Calculated properties

Formula; Case; Method; Remark; Average interatomic distance in the bonds that stretch [Å]
Q³ α-cristobalite SiO2(101) surface (4.9 SiOH nm⁻²); band of the O-H stretch of OH bonded to Hf and Si (one mode per cell) at the reacting site after the step O-H* + HfCp(NMe2)3 → O-Hf(NMe2)3* + CpH, A_cell = 1.6 nm²; DFT (PBEsol); the product may have lower forms; 0.978